DFT results

bilayer of boron phosphide on MoSSe (S-Mo-Se from the bottom) in AbA Ab stacking, site order bottom to top, uppercase = anion, coherently strained layers
functional: rev-vdW-DF2
remark: not checked against measurements; sensitive to the choice of valence shells
relative energy with respect to AbA Bc stacking: 46.64 meV per unit cell
vertical distance between the nearest atomic planes of adjacent layers: 3.681 Å